First-principles data

Within DFT-PBEsol, cesium mercury lead sulfide (Cs2HgPbS4) in C2, monoclinic (remark: without LO-TO splitting) is found to have a top zone-centre optical mode of 327 1/cm. intermetallic FeGa in Cmcm, orthorhombic was studied in PET-OMat-S (machine-learned potential) (remark: not the ground state; without LO-TO splitting), where its top zone-centre optical mode equals 273 1/cm.